Calculated properties

SrAu4ZnIn in I-4m2 / r²SCAN / mean Sr Bader volume: 17.2 Å³ / mean Au Bader volume: 23.3 Å³ / mean Zn Bader volume: 14.1 Å³ / mean In Bader volume: 17.3 Å³
HoCr4Al8 in I4/mmm / r²SCAN / shear modulus G: 86.6 GPa / elastic modulus (E): 201 GPa / Poisson's ratio: 0.16 / ρ: 4.66 g/cc / bulk modulus −V(∂P/∂V): 98.1 GPa / universal elastic anisotropy index: 0.07
Mn6CoRu5 in Immm / r²SCAN / 3d-projected electron count per Mn site in the occupied bands: 5.6 / band center ε_3d − E_F of occupied Mn states: -2.67 eV / 3d-projected electron count per Co site in the occupied bands: 7.9 / band center ε_3d − E_F of occupied Co states: -1.90 eV / 4d-projected electron count per Ru site in the occupied bands: 7.4 / band center ε_4d − E_F of occupied Ru states: -2.75 eV
Ba2Ru2P2N in C2/m / r²SCAN / C46: 2.4 GPa
Rb2SrOs2O7 in I4/mmm / r²SCAN shifted to the HSE06 gap / calculated energy difference ΔE (absorption onset minus band gap): 0.47 eV / absorption threshold for vertical transitions at α = 10 μm⁻¹: 2.70 eV / direct absorption coefficient at 589 nm: 0.00 per μm / ideal solar conversion efficiency of a 0.5 micron thick PV cell without phonon-assisted absorption: 11.0 %
C18H20O in P-1 / r²SCAN+rVV10 / avg. Bader charge (C): 0.02 e / avg. Bader charge (H): 0.04 e / avg. Bader charge (O): -1.17 e
SrPdO(AsO4) in C2/c / r²SCAN / mean Sr Bader volume: 16.9 Å³ / mean Pd Bader volume: 14.8 Å³ / mean As Bader volume: 7.9 Å³ / mean O Bader volume: 14.7 Å³
BaMg2PdGa in P4/mmm / r²SCAN / unscreened plasma energy of the conduction electrons: 2.86 eV / smallest principal Drude plasma energy ħω_p: 2.73 eV / lowest bulk plasmon energy: 10.29 eV / percentage of solar radiation absorbed by an opaque slab: 51 % / daylight transmission at 10 nm thickness: 20 % / energy width ΔE of the hyperbolic window: 0.00 eV